We ran r²SCAN on monoclinic Y4Hf5N10 (space group Cm) and found that its formation energy from the elements is -1.93 eV/atom.
We ran r²SCAN on monoclinic Cd3Zn7Al4Se15 (space group Cm) and found that its formation energy from the elements is -0.84 eV/atom.
We ran HSE06+D3 on rhombohedral InSBr (space group R3m) and found that its formation energy from the elements is -0.82 eV/atom.
When orthorhombic Ba7Cu2Bi (space group Cmc21) is calculated with r2SCAN+rVV10, the formation energy from the elements is -0.25 eV/atom.
We ran GGA-PBEsol on NbN (space group P-62m) and found that its formation energy from the elements is -1.32 eV/atom. Experiment gives NbN (phase not stated) a formation enthalpy of -1.232 eV/atom (298 K).
When monoclinic La2Ni2Ir (space group C2/m) is calculated with r²SCAN, the formation energy from the elements is -0.27 eV/atom.
We ran revTPSS on tetragonal Ni4Ga2AlSi4P (space group P-42m) and found that its formation energy from the elements is -0.40 eV/atom.
We ran r²SCAN on FeV2N3 (space group P-6m2) and found that its formation energy from the elements is -0.90 eV/atom.
When cubic Ti2FeRh (space group Fm-3m) is calculated with r²SCAN, the formation energy from the elements is -0.53 eV/atom.
When trigonal Fe2Pd6Cu (space group P-31m) is calculated with r²SCAN, the formation energy from the elements is -0.09 eV/atom.
We ran HSE on monoclinic BaMg3Ga2Ge2O10Cl2 (space group C2) and found that its formation energy from the elements is -2.28 eV/atom.
When rhombohedral Na2LuBiTe4 (space group R-3m) is calculated with r2SCAN+rVV10, the formation energy from the elements is -1.06 eV/atom.